With HSE06, we obtain for O interstitial near the amorphous Al2O3/amorphous InGaZnO4 interface (2.3 Å into the amorphous Al2O3 from interface 1, bonded to 1 Al + 1 In + 1 O at charge +1, bonded to 2 Al + 1 In at charge -2) (remark: one site in one model; shallow levels aren't counted; includes a wider rearrangement of the stack) a thermodynamically stable charge state with EF at the valence band maximum of amorphous InGaZnO4 of 1 e and a stable charge q with the Fermi energy at the amorphous InGaZnO4 conduction-band edge of -2 e.

With HSE06 on r2SCAN+rVV10 geometries, we obtain for polar orthorhombic HfO2 (space group 29) with cation-site Al at 6.25% and compensating O vacancies on 1.56% of the O sublattice (-2% biaxial strain relative to the polar phase's (001) plane, lowest-energy orientation for this phase, one Hf30Al2O63 SQS cell) (remark: not checked against measurements) a calculated bandgap energy (counting any defect levels) of 5.37 eV.

With B2GP-PLYP-D3(BJ)//ωB97X-D3(BJ), we obtain for the gas-phase dissociative ionization e⁻ + MoCl(NCMe)2 → MoCl(NCMe) + MeCN⁺ + 2 e⁻ (NCMe: acetonitrile) (remark: not checked against measurements; a ground state's spin is unsure) a reaction threshold energy from thermochemistry at 0 K of 12.42 eV.

With r2SCAN, we obtain for Gd-substituted wurtzite GaN (8.33% cation-site substitution) ((0001) film, equibiaxial strain -2%, one SQS realization (Ga44Gd4N48), single polarization domain) (remark: not checked against measurements) an elastic constant C11 of 342 GPa, an elastic constant C12 of 155 GPa, an elastic constant C13 of 115 GPa, an elastic constant C33 of 367 GPa and an elastic constant C44 of 79 GPa.

With PBE0-D3(BJ)//ωB97X-D3(BJ), we obtain for the formation of RuHCl3(CO)2 from RuCl2(CO)2 and HCl by gas-phase oxidative addition (remark: the same calculation in ωB97M-V missed its lab check on transition metals' reaction enthalpies) a 298 K reaction enthalpy of 66.2 kJ mol⁻¹.

With RPBE, we obtain for Mg2Ni3Si in R-3m (remark: not checked against measurements) an electron-phonon interaction constant lambda of 0.146, a λtr (∥ a) of 0.164, a transport electron-phonon coupling strength λtr for current along c of 0.169 and a logarithmically averaged phonon energy ħω_log of 21.4 meV.

With r2SCAN+rVV10, we obtain for a 3-atom Mo cluster on TiN(111), with a full layer of O in the places of the next N, and H on one O in three (minimum-energy piled-up or vertical arrangement) (remark: an idealized termination) a smallest Mo-Mo separation within the cluster of 2.18 angstrom, a d_min to surface O of 2.06 angstrom, an overall charge state of the cluster from Bader charge analysis of 0.86 e, a sum of the Hirshfeld spin moments of the cluster atoms of 1.0 μ_B and a cluster adhesion energy referenced to the unrelaxed gas-phase cluster in its supported shape (positive means bound) of 3.39 eV.

With r2SCAN+rVV10, we obtain for the reaction SiHCl3(g) → SiHCl2* + Cl* (dissociative adsorption; the two halves go to the two atoms of one dimer) at whichever two nearby dimer atoms give the lowest path (bare Si and bare Si) on clean Si(001)-2×1, calculated in a cell of four dimers (lateral cell area of 1.18 nm²) a d(Si–Si) at the TS (bond formed) of 3.05 angstrom, a d(Cl–Si) at the TS (bond formed) of 2.40 angstrom, a d(Si–Cl) at the TS (bond cleaved) of 2.16 angstrom and a lower limit of the transition-state imaginary frequency of 83 cm-1.

Calculations on the bcc Mo(110) / 3 atomic planes of N-terminated rock-salt TiN(111) / fcc Cu(111) junction (bottom/middle/top, surface cell ratio 10:9:12, ε_max = 1.9%, in-plane rotation of close-packed rows between adjacent crystals 0° (lower interface), 29° (upper interface)) with LAK + Landauer transport (remark: the same calculation in r2SCAN missed its lab check on sharp joins of pure metals; an idealized interface) yield a specific resistance of 8.16 fΩ m², a R̄ (incident from bottom Mo) of 90.2 %, a mean electron reflectance for downward incidence from the upper Cu of 90.1 % and a G/A (Landauer) of 0.1105 ×10¹⁵ S/m².

With RPBE//r2SCAN+rVV10, we obtain for the reaction NH2(surface) + 1/2 Cl2(g) → Cl(surface) + 1/2 N2(g) + H2(g) on AlN(10-10), with one NH2 on each top Al and one H on each top N, after replacing 1.1 NH2 per nm² by Cl (0.93 nm² cell) (remark: not checked against measurements) a coverage-averaged reaction energy, 0 → this coverage of -1.09 eV.

Calculations on the Cl + Ba system (two neutral atoms in free space) (screened-to-unscreened ratio of the internuclear potential, for the lowest state found) with scalar-relativistic r2SCAN (remark: not checked against measurements) yield a screening function at r = 2 Å of -7.67e-05 and a screening function at r = 2.2 Å of -0.000538.

With r2SCAN, we obtain for an O atom (bonded to 1 In, 1 Ga and 1 Zn; 3.91 Å from the defect) at interstitial H (charge -1; as a hydroxyl; nearest metals In at 2.5 Å, Zn at 2.7 Å, In at 2.7 Å, In at 2.8 Å and In at 3.1 Å) in a-InGaZnO (In:Ga:Zn = 3:1:1) (remark: such values missed their lab check; a learned potential made the glass; it may ionize in a larger cell; metals trap two of the electrons, and in HSE06 such forms are almost never as stable as charge +1; includes a lasting rearrangement of the glass) a NQCC C_Q for ¹⁷O of 4.29 MHz and a ηQ of 0.39.